Within r2SCAN on r2SCAN+rVV10 geometries, a C atom (bonded to 3 H and O; one of 3 alike) of intact adsorbed SiPh(OMe)3 on surface-hydroxylated m-HfO2(-111) (2.3 OH_t and 2.3 OH_br per nm²) (coverage = 0.76/nm2) is found to have a Bader charge of C (ground state) of 0.39 e, a Bader charge of C (with the core hole, counting its charge) of -0.62 e, an adsorbate's gain of Bader electrons with the core hole (which overstates the charge transfer) of 0.14 and a range of the initial-state C 1s shifts over the like atoms (highest less lowest) of 0.57 eV. the gas-phase dissociation BMe2(CH2tBu) → BMe2 + CH2tBu was studied in r2SCAN-D4//ωB97X-D3(BJ) (remark: not checked against measurements), where its bond dissociation energy at 0 K equals 3.87 eV. The reaction [C4H9S]* + HfCl4 → Cl* + [C4H9S]HfCl3 at a full inhibitor layer of butanethiol (bound by BuSH + OH* → C4H9S* + H2O; 4.1 per nm²) on amorphous MoO3 with an OH density of 4.1 nm⁻², as a model of native Mo oxide (in-plane cell area 1.46 nm², pressure of the gas 10 Pa) was studied in transition-state theory on rev-vdW-DF2//r2SCAN+rVV10 (remark: not checked against measurements; from a constrained structure, not a true saddle; one patch of a glass that a learned potential made; the products lie above the transition state; with estimated vibrations), where its Arrhenius activation energy of the reaction from the adsorbed state (250 °C) equals 1.19 eV, its log10 of the rate constant of the reaction from the adsorbed state in s⁻¹ (250 °C) equals 1.6 and its log10 of the reaction probability per collision (250 °C) equals -12.4. An In atom (bonded to 4 O; 3.73 Å from the defect) at an O vacancy (charge 0; the missing O was bonded to 2 In and 1 Ga; nearest metals Ga at 1.7 Å, In at 1.9 Å, In at 2.7 Å, In at 3.5 Å and In at 3.6 Å) in amorphous InGaZnO4 was studied in r²SCAN (remark: such values missed their lab check, which had only other elements; a learned potential made the glass), where its quadrupole coupling C_Q of ¹¹⁵In equals -170 MHz and its field-gradient asymmetry η equals 0.42. Within r2SCAN-D4/SMD//B3LYP-D4 with 12 explicit outer waters, the aqueous equilibrium [Fe(C3H2O4)(H2O)4]⁺ + C3H2O4²⁻ ⇌ [Fe(C3H2O4)2(H2O)2]⁻ + 2 H2O (ligand, in any protonation state: malonate) (remark: the same calculation in ωB97M-V/SMD missed its lab check; the method's mean absolute error on like measurements is 1.9 log units) is found to have a log10 of the binding constant at 25 °C of 7.3. Within HSE, SnCuLu (P63/mmc) (r2SCAN-relaxed structure) is found to have a product ρλ of resistivity and mean free path (constant mean free path, along a) of 22.5 ×10⁻¹⁶ Ω m², a product ρλ of resistivity and mean free path (constant mean free path, along c) of 36.9 ×10⁻¹⁶ Ω m² and a product ρλ of resistivity and mean free path (constant mean free path, from the conductivity's mean over directions) of 25.8 ×10⁻¹⁶ Ω m². gaseous SeH(NH2)⁺ (doublet, cation of: amidohydridoselenium) was studied in ωB97X-D3(BJ), where its Se-H distance (center to ligand) equals 1.472 Å, its Se-N distance equals 1.751 Å and its H-Se-N angle equals 95 degrees. the substitution of C3H4N2 for H2O in aqueous [Ru(H2O)6]²⁺ to form [Ru(C3H4N2)(H2O)5]²⁺ (ligand, in any protonation state: imidazole) was studied in r2SCAN-D4/SMD//B3LYP-D4 with no outer waters (remark: the same calculation in ωB97M-V/SMD missed its lab check; the method's mean absolute error on like measurements is 8.8 log units), where its log10 of the binding constant at 25 °C equals 11.5. the reaction CHNHC* → CNHC* + H* on Ni(111) was studied in rev-vdW-DF2, where its C-H distance in the transition state (breaking bond) equals 1.74 Å, its magnitude of the transition state's imaginary frequency (rigid slab) equals 769 cm-1, its net Bader charge on the adsorbate in the transition state equals -0.72 e and its zero-point correction to the forward barrier equals -0.15 eV. Within RPBE//rev-vdW-DF2, the reaction AlH(CH3)Br* → Al(CH3)Br* + H* on Al/Sc-terminated Al3Sc(111) is found to have an activation barrier from the adsorbed reactant of 0.01 eV and an energy of the transition state relative to the gas-phase reactant of -1.04 eV. Within HSE06-D3(BJ)//r2SCAN+rVV10, (1-ethyl-1,4-cyclohexadiene)(ethylbenzene)ruthenium adsorbed on amorphous Ta2O5 with 4.7×10¹⁴ OH/cm² (1.27 nm² supercell) (remark: not checked against measurements; one patch of a glass that a learned potential made; the slab has a lower form) is found to have a molecular adsorption energy (negative if bound) of -1.70 eV. Within r2SCAN+rVV10, a 4-atom Ru cluster on Si(111), with one CH3 on each top Si atom (lowest form found, unreacted with the surface) (remark: this method missed its lab check; may include a change of the surface itself; an atom lies within the surface; includes the cost of raising sunken adatoms to the surface) is found to have a binding energy per atom against isolated adatoms (positive if bound) of -1.97 eV. the product complex of the gas-phase ligand exchange MoI4 + Al(CH3)3 → Mo(CH3)I3 + Al(CH3)2I (triplet) was studied in PBE0-D3(BJ)//ωB97X-D3(BJ) (remark: not checked against measurements), where its enthalpy at 298 K relative to the separated reactants equals -105.8 kJ/mol. Within RPBE + dilute-defect thermodynamics, V_Nb in niobium trialuminide (I4/mmm) (D0_22 structure) (remark: not checked against measurements) is found to have an effective formation energy at low temperature (stoichiometric crystal) of 1.63 eV. Within r2SCAN+rVV10, an F atom (bonded to Al of the surface) of reacted XeF2 (split into Xe (with no bond to the surface) and 2 × F (on Al)) on a-Al2O3 with OH coverage of 7.2 nm⁻² (coverage = 0.90/nm2) (remark: one small patch, and a learned potential made the glass; the surface is metastable, as it has a lower form; other products may be lower) is found to have a bond length F-Al (to the surface) of 1.68 Å and a height above the adsorbate-free surface's top heavy atom of 0.8 Å. the polar dissociation of an isolated TaF(OH) molecule to TaF⁺ and OH⁻ by electron impact was studied in B2GP-PLYP-D3(BJ)//ωB97X-D3(BJ) (remark: not checked against measurements; a ground state's spin is unsure), where its thermochemical threshold energy at 0 K equals 11.40 eV. An O atom (bonded to 1 Ga and 3 Zn; 3.36 Å from the defect) at interstitial H (charge -1; as H on metal; nearest metals Zn at 1.7 Å, Zn at 1.8 Å, Zn at 2.2 Å, Zn at 2.7 Å and Zn at 2.9 Å) in amorphous InGaZnO_x (In/Ga/Zn molar ratio 1/1/4) was studied in HSE06 on r2SCAN geometries (remark: such values missed their lab check; a learned potential made the glass; usually not the lowest form at this charge), where its quadrupole coupling C_Q of ¹⁷O equals 2.86 MHz. a neutral Be atom interacting with a neutral Ir atom in vacuum (lowest-energy state found, separate α and β spatial orbitals) was studied in scalar-relativistic r2SCAN, where its expectation value of S² (0.15 Å apart) equals 0.75, its expectation value of S² (0.2 Å apart) equals 0.75, its expectation value of S² (0.25 Å apart) equals 0.75, its expectation value of S² (0.3 Å apart) equals 0.75, its expectation value of S² (0.35 Å apart) equals 0.75 and its expectation value of S² (0.4 Å apart) equals 0.75. Within GGA-PBEsol, the band of the symmetric N-H stretch of NH2 bonded to Mo (one mode per cell) at the reacting site after the step N-MoF5* + NH3 → N-MoF4(NH2)* + HF (earlier: MoF6 binds at N-H and loses F as HF; one surface proton had also moved) on (0001) surface of β-Si3N4 bearing 6.0 NH2 and 6.0 NH per square nanometer (cell area 1.5 nm²) (remark: not checked against measurements; the product may have lower forms) is found to have an infrared intensity (per cell, field normal to the surface) of 18 km/mol. Within scalar-relativistic LDA, a neutral B atom interacting with a neutral Cr atom in vacuum (lowest-energy state found, zero impact parameter, as a function of c.m. collision energy) (remark: not checked against measurements) is found to have a distance of closest approach (at 1 eV) of 1.309 Å, a distance of closest approach (at 3 eV) of 1.227 Å, a distance of closest approach (at 10 eV) of 1.067 Å, a distance of closest approach (at 30 eV) of 0.885 Å, a distance of closest approach (at 100 eV) of 0.683 Å and a distance of closest approach (at 300 eV) of 0.4951 Å. Within HSE, Se on O's site in alpha-quartz SiO2 (P3221) (charge +1, spin 1/2, about C1 symmetry, nucleus: Se with 2 Si at 2.28 to 2.30 Å, part of the defect and with the most spin) (remark: the isotropic part lacks core polarization; in a test radical the isotropic part was over 25% off the all-electron value) is found to have an isotropic ⁷⁷Se hyperfine coupling a of -15.1 MHz and an axial ⁷⁷Se hyperfine coupling b (A∥ = a + 2b) of 434 MHz. gaseous Co(acac)2 (name: bis(acetylacetonato)cobalt) was studied in ωB97M-V//ωB97X-D3(BJ) (remark: spin-contaminated), where its change in the cation's energy on relaxing from the neutral's geometry equals -0.57 eV. Within r²SCAN, a C₃≡Si• centre near the nitrided SiO2/4H-SiC interfaces on the polar faces (0.7 Å into the 4H-SiC from interface 1, the Si face, (0001), of 4H-SiC against nitrided SiO2, total charge 0, reaction: Si• + HF → Si-F + H) (remark: one path at one site in one model; the products have a lower arrangement; not checked against measurements) is found to have an energy of the final state relative to the neutral dangling bond alone and HF in the gas of -0.14 eV. Within ωB97M-V without VV10//ωB97X-D3(BJ), gaseous BMe2(NH3) (name: amminedimethylboron) is found to have a dipole moment of 4.57 D. Within transition-state theory on r2SCAN+rVV10, the reaction SiH3CH3(g) → SiH2CH3* + H* (dissociative adsorption) at the two atoms of one dimer (bare Si and bare Si) on clean Si0.75Ge0.25(001)-2×1, strained to the lattice of Si (−1.0%) (2.36 nm² cell) (remark: this method missed its lab check on barriers; one random arrangement of the alloy) is found to have a log10 of the rate of crossing the barrier in s⁻¹ (from the gas at 1 Torr, per free site, 400 °C) of 3.4, a log10 of the rate of crossing the barrier in s⁻¹ (from the gas at 1 Torr, per free site, 600 °C) of 3.1, a log10 of the rate of crossing the barrier in s⁻¹ (from the gas at 1 Torr, per free site, 800 °C) of 2.9, a log10 of the rate of crossing the barrier in s⁻¹ (from the gas at 1 Torr, per free site, 1000 °C) of 2.9, a log10 of the rate constant of crossing the barrier in s⁻¹ (from the adsorbed state, 400 °C) of 9.5 and a log10 of the rate constant of crossing the barrier in s⁻¹ (from the adsorbed state, 600 °C) of 10.2. Within BEEF-vdW on rescaled rev-vdW-DF2 geometries, one Ni atom replacing one Si atom 3.1 Å under the Si-terminated (011) face of PtSi (unit cell with b < a < c, Ni leaves the site during geometry optimization) (remark: the same calculation in rev-vdW-DF2 missed its lab check on pure metals) is found to have a substitution energy (Ni taken from ferromagnetic solid Ni, Si returned to solid Si) of 0.83 eV and a segregation energy (from the like site 5.1 Å deep, negative if this site is favored) of 0.02 eV. Within HSE, As_N in gallium nitride (total magnetic moment 1 μB for q = +1 and 0 μB for q = 0) (remark: such values missed their lab check) is found to have a relaxation energy (charge +1, from the geometry of charge 0) of 0.40 eV, a Huang Rhys factor (charge +1, from the geometry of charge 0) of 9.0, an effective phonon energy (charge +1, along the +1/0 configuration coordinate) of 34 meV, a relaxation energy (charge 0, from the geometry of charge +1) of 0.48 eV, a Huang Rhys factor (charge 0, from the geometry of charge +1) of 10 and an effective phonon energy (charge 0, along the +1/0 configuration coordinate) of 39 meV. A surface Ge atom (bonded to 4 Ge; 3.4 Å below the surface's top heavy atom; one of 8 alike) of SH/H-terminated Ge(100)-(2×1) (one of each per dimer, all SH on the same side of the dimer row) was studied in r2SCAN+rVV10, where its shortest bond length Ge-Ge equals 2.45 Å and its longest bond length Ge-Ge equals 2.47 Å. Within LDA, layer-ordered wurtzite ZnO with Mg on 50% of cation sites, filling one basal plane after the next adjacent one (free of stress, Zn24Mg24O48 per cell, easiest unconstrained route found for 180° polarization switching in 48 formula units) (remark: not checked against measurements; its saddle is one of uniform reversal) is found to have a switching barrier of 33.9 meV per formula unit. a body-centered cubic W0.5Mo0.5 random alloy midway through 1/2[1-11] slip on the (110) plane (local composition same as the bulk alloy (unsegregated)) was studied in PBEsol on r2SCAN geometries (remark: not checked against measurements), where its generalized stacking fault energy equals 1668 mJ/m². Within r²SCAN, O-deficient site (V_O) with 2 F added, close to the a-Al2O3/a-InGaZnO4 interface (0.2 Å from interface 1 on the amorphous InGaZnO4 side) (remark: one site in one model; a lower structure may be missing; not checked against measurements) is found to have a passivation reaction energy (negative if exothermic) exchanging atoms with F2 molecules (Fermi level at mid-gap of amorphous InGaZnO4) of -5.61 eV and a passivation reaction energy (negative if exothermic) from 2 HF, releasing H2 (Fermi level at mid-gap of amorphous InGaZnO4) of 0.03 eV. An In atom (neighbours O at 2.06, 2.10, 2.12, 2.16, 2.40 and 2.64 Å; nearest metal Ga at 3.18 Å; 4.85 Å from the defect) at an O vacancy (charge +1; the missing O was bonded to 1 In, 1 Ga and 1 Zn; nearest metals Ga at 1.9 Å, Zn at 2.0 Å, In at 2.9 Å, Ga at 3.1 Å and Ga at 3.2 Å) in amorphous In-Ga-Zn oxide (In:Ga:Zn = 1:2:1) was studied in r²SCAN (remark: a learned potential made the glass; this form is never the stable one in HSE06), where its net s spin on the atom (in its PAW sphere) equals 0.002 electrons, its net p spin on the atom (in its PAW sphere) equals 0.001 electrons and its net d spin on the atom (in its PAW sphere) equals 0.001 electrons.